## hexagonal CrIr5 in No. 189
GGA-PBEsol results
elastic stiffness constant C33: 702.1 GPa
elastic stiffness constant C44: 130.7 GPa
ν_VRH: 0.295
longitudinal sound speed in the polycrystalline material: 5.440 km/s
polycrystalline shear wave velocity: 2.933 km/s
θ_D^el: 408.3 K

## trigonal Hf3NbAl2C2 in No. 156
GGA-PBEsol results
elastic stiffness constant C33: 269.0 GPa
elastic stiffness constant C44: 119.4 GPa
ν_VRH: 0.206
longitudinal sound speed in the polycrystalline material: 5.715 km/s
polycrystalline shear wave velocity: 3.478 km/s
θ_D^el: 456.8 K

## tetragonal MgBeSn2As4 in No. 82
r²SCAN results
elastic stiffness constant C33: 96.59 GPa
elastic stiffness constant C44: 43.29 GPa
ν_VRH: 0.267
longitudinal sound speed in the polycrystalline material: 4.692 km/s
polycrystalline shear wave velocity: 2.646 km/s
θ_D^el: 300.4 K

## rhombohedral Ta4V3C7 in No. 166
GGA-PBEsol results
elastic stiffness constant C33: 561.9 GPa
elastic stiffness constant C44: 249.0 GPa
ν_VRH: 0.227